First-principles data

Crystal & Symmetry & System & Theory & Remark & Migration barrier for interstitial Cu along the easiest path [eV] \\
\hline
Cr$_2$AlGaO$_6$ & R3, rhombohedral & ion: Cu, by: interstitial, directions: 1 & r²SCAN (on a learned potential's structures, which DFT didn't relax again where its forces were small, with any size correction from that potential's own relaxations) & - & 1.86 \\
ZnCa$_3$O$_4$ & I$\bar{4}$3m, cubic & ion: Cu, by: interstitial, directions: 1 & r²SCAN (on a learned potential's structures, which DFT didn't relax again where its forces were small, with any size correction from that potential's own relaxations) & here with no correction for the supercell's size & 3.27 \\
Mg3Ge3V2O12 & I212121 & ion: Cu, by: interstitial, directions: 1 & r²SCAN+U (on a learned potential's structures, which DFT didn't relax again where its forces were small, with any size correction from that potential's own relaxations) & here with no correction for the supercell's size & 3.77 \\
ordered Mg$_{0.75}$Zn$_{0.25}$O & I$\bar{4}$3m, cubic & ion: Cu, by: interstitial, directions: 1 & r²SCAN (on a learned potential's structures, which DFT didn't relax again where its forces were small, with any size correction from that potential's own relaxations) & here with no correction for the supercell's size & 2.23 \\
karrooite (Ti$_2$MgO$_5$) & Cmcm, orthorhombic & ion: Cu, by: interstitial, directions: 1 & r²SCAN (on a learned potential's structures, which DFT didn't relax again where its forces were small, with any size correction from that potential's own relaxations) & - & 0.88 \\
Cr$_4$Al$_3$MnO$_{12}$ & P$\bar{1}$, triclinic & ion: Cu, by: interstitial, directions: 1 & r²SCAN+U (on a learned potential's structures, which DFT didn't relax again where its forces were small, with any size correction from that potential's own relaxations) & here with no correction for the supercell's size & 3.09 \\
RhScO$_3$ & R$\bar{3}$, rhombohedral & ion: Cu, by: interstitial, directions: 1 & r²SCAN (on a learned potential's structures, which DFT didn't relax again where its forces were small, with any size correction from that potential's own relaxations) & - & 0.95 \\
Lu$_2$O$_5$C & C2/c, monoclinic & ion: Cu, by: interstitial, directions: 1 & r²SCAN (on a learned potential's structures, which DFT didn't relax again where its forces were small, with any size correction from that potential's own relaxations) & here with no correction for the supercell's size & 2.18 \\
Y2O2(CO3) & Cmcm & ion: Cu, by: interstitial, directions: 1 & r²SCAN (on a learned potential's structures, which DFT didn't relax again where its forces were small, with any size correction from that potential's own relaxations) & - & 1.02 \\
V$_6$Ni$_4$Ca$_5$O$_{24}$ & I4$_1$22, tetragonal & ion: Cu, by: interstitial, directions: 1 & r²SCAN+U+rVV10 (on a learned potential's structures, which DFT didn't relax again where its forces were small, with any size correction from that potential's own relaxations) & - & 2.98 \\
TiCa$_4$Ge$_3$O$_{12}$ & R$\bar{3}$, rhombohedral & ion: Cu, by: interstitial, directions: 1 & r²SCAN (on a learned potential's structures, which DFT didn't relax again where its forces were small, with any size correction from that potential's own relaxations) & - & 2.08 \\
LaPaO4 & Fd-3m & ion: Cu, by: interstitial, directions: 1 & r²SCAN (on a learned potential's structures, which DFT didn't relax again where its forces were small, with any size correction from that potential's own relaxations) & - & 2.40 \\